Computed values

Sb_Al (site 1 of 3) in Al₆Mn [#63] (1-in-24 replacement) was studied in optB86b-vdW (remark: doubtful: it includes the strain energy of another functional's geometry), where its substitutional energy equals 1.0 eV.
Within SCAN, Lu_Ti in L12 Ir₃Ti [#221] (1-in-8 replacement) (remark: doubtful: it includes the strain energy of another functional's geometry) is found to have a substitutional energy of 1.5 eV.
Within PET-OMAD-S (machine-learned potential), Al_Si (5-fold site) in Cu₄La₂MgSi₃ [#21] (1-in-9 replacement) is found to have a substitutional energy of 0.8 eV.
Cd_Al in Al₂AuAgO₄ [#187] (1-in-8 replacement) was studied in r2SCAN-L (remark: doubtful: it includes the strain energy of another functional's geometry), where its substitutional energy equals 6.9 eV.
Within hybrid DFT (HSE06), Mg_Ag in GaZn₂AgO₄ [#121] (1-in-4 replacement) (remark: doubtful: it includes the strain energy of another functional's geometry) is found to have a substitutional energy of -3.7 eV.
Within MACE-MPA-0 (machine-learned potential), Sb_As (site 2 of 2) in Sc₅As₄Se [#12] (1-in-12 replacement) is found to have a substitutional energy of 1.2 eV.
Si_Ga in Ga₂Ag₃Sc₂ [#12] (1-in-8 replacement) was studied in DFT-PBEsol, where its substitutional energy equals -0.1 eV.
Mg_Al in AlAgSSe [#24] (1-in-8 replacement) was studied in BEEF-vdW (remark: doubtful: it includes the strain energy of another functional's geometry), where its substitutional energy equals 0.6 eV.
Sc_Zr in FeMnZrP₂ [#119] (1-in-5 replacement) was studied in DFT-PBEsol, where its substitutional energy equals -0.2 eV.
Fe_Pt (site 2 of 2) in Pt₂Hf₂Se₃Te₅ [#1] (1-in-4 replacement) was studied in r2SCAN+rVV10, where its substitutional energy equals 1.1 eV.
Within DFT (r2SCAN), S_F in Ag₂SrBaTe₂F₂ [#99] (1-in-8 replacement) is found to have a substitutional energy of 4.9 eV.
Within DFT-PBEsol, Fe_Co (site 1 of 2) in Ga₂NiCo₂IrMn₂ [#115] (1-in-8 replacement) is found to have a substitutional energy of 0.3 eV.
Al substituting for Hg in Cu2HgI4 [P-42m] (1 in 4) was studied in r2SCAN+D4, where its substitutional energy equals -0.1 eV.
Ag_Cu in InCuSi₂O₆ [#146] (1-in-4 replacement) was studied in WC (remark: doubtful: it includes the strain energy of another functional's geometry), where its substitutional energy equals 0.7 eV.
As_Sn in SnGe₂ [#141] (1-in-10 replacement) was studied in DFT-PBEsol, where its substitutional energy equals 0.3 eV.
Zr_Ti in SnZnTi₂ [#139] (1-in-18 replacement) was studied in DFT-PBEsol, where its substitutional energy equals -0.1 eV.